A Hf dopant on an Al site neighboring a Mg dopant on an Al site in wurtzite aluminum nitride (P63mc, No. 186) (ground-state configuration in each charge state) was studied in DD-r²SCAN (remark: not checked against measurements), where its min eig(Pij), elastic dipole tensor, q = -1, EF − E_VBM = 0 (positive for expansion) equals 9.6 eV, its middle eigenvalue of the elastic dipole tensor, charge state -1, EF at the valence band maximum (positive for lattice expansion) equals 25.0 eV and its largest principal value of the elastic dipole tensor in charge state -1 with the Fermi level at the VBM (positive for lattice expansion) equals 25.5 eV.

A Re dopant on a Si site in 4H-silicon carbide (ground-state configuration in each charge state) was studied in DD-r²SCAN (remark: not checked against measurements), where its algebraically smallest eigenvalue of Pij, the elastic dipole tensor, in the 0 charge state (positive if the crystal expands) equals 8.6 eV, its second-largest principal component of the elastic dipole tensor for charge state 0 (positive if the defect expands the lattice) equals 9.6 eV and its largest eigenvalue of the defect force-dipole tensor at charge 0 (positive when the defect expands the lattice) equals 11.7 eV.

Within DD-r²SCAN, a Zn dopant on a Ga site neighboring a N monovacancy in alpha-gallium nitride (ground-state configuration in each charge state) (remark: not checked against measurements) is found to have a min eig(Pij), elastic dipole tensor, q = +2, EF − E_VBM = 0 (positive for expansion) of 9.4 eV, a middle eigenvalue of the elastic dipole tensor, charge state +2, EF at the valence band maximum (positive for lattice expansion) of 15.1 eV and a largest principal value of the elastic dipole tensor in charge state +2 with the Fermi level at the VBM (positive for lattice expansion) of 16.8 eV.

Fe on Ga's site next to Hf on Ga's site in beta-Ga2O3 (C2/m) (in its lowest form at each charge) was studied in r2SCAN (remark: the supercell may bias an open shell's anisotropy; not checked against measurements), where its min eig(Pij), elastic dipole tensor, q = +1, EF − E_VBM = 0 (positive for expansion) equals 9.6 eV, its middle eigenvalue of the elastic dipole tensor, charge state +1, EF at the valence band maximum (positive for lattice expansion) equals 11.3 eV and its largest principal value of the elastic dipole tensor in charge state +1 with the Fermi level at the VBM (positive for lattice expansion) equals 11.8 eV.